The (0 1 0) surface plane of Al<sub>5</sub>Co<sub>4</sub>Si [C2/m] (thickness t = 5.9 Å) was studied in r²SCAN, where its surface energy equals 2.0 J/m2.
Within GAM, the (0 0 1) surface plane of Al<sub>2</sub>NiSc [Cmcm] (thickness t = 10.0 Å) (remark: doubtful: it includes the strain energy of another functional's geometry) is found to have a surface energy of 2.5 J/m2.
Within r²SCAN+SOC, the (110) surface of rock-salt InAs [Fm-3m] (16.0 Å film) is found to have a surface energy of 0.6 J/m2. When InAs (F-43m) is measured, the surface energy is 0.43 J/m² (single crystal, (110) face, indentation).
The (1 1 0) surface plane of AuV<sub>2</sub>S<sub>4</sub> [Imm2] (thickness t = 9.2 Å) was studied in HSE12s (remark: doubtful: it includes the strain energy of another functional's geometry), where its surface energy equals 0.8 J/m2.
The (101) surface of Au2SiTe4 [I-42m] (15.6 Å film) was studied in PBEsol, where its surface energy equals 0.3 J/m2.
The (1 1 0) surface plane of Al<sub>2</sub>RhRu<sub>2</sub>Nb [P4mm] (thickness t = 8.6 Å) was studied in MACE-MPA-0 (machine-learned potential), where its surface energy equals 2.0 J/m2.
Within HSE06, the (0 1 0) surface plane of Pt<sub>2</sub>W [Immm] (thickness t = 5.9 Å) (remark: doubtful: it includes the strain energy of another functional's geometry) is found to have a surface energy of 3.3 J/m2.
Within LDA, the (10-10) surface plane of SnPt<sub>3</sub> [P6<sub>3</sub>/mmc] (thickness t = 9.8 Å) (remark: doubtful: it includes the strain energy of another functional's geometry) is found to have a surface energy of 1.5 J/m2.
Within WC, the (1 1 0) surface plane of SnInAg [F-43m] (thickness t = 9.3 Å) is found to have a surface energy of 0.6 J/m2.
Within r²SCAN+SOC, the (110) surface of ScHfRhZn [P4mm] (4.6 Å film) is found to have a surface energy of 1.6 J/m2.
Within r²SCAN+SOC, the (0 1 0) surface plane of AlGa<sub>3</sub>As<sub>2</sub>Sb<sub>2</sub> [Cm] (thickness t = 10.5 Å) (remark: doubtful: it includes the strain energy of another functional's geometry) is found to have a surface energy of 0.6 J/m2.
Within PBEsol, the (11-20) surface plane of SnGeSeTe [R3m] (thickness t = 8.4 Å) is found to have a surface energy of 0.3 J/m2.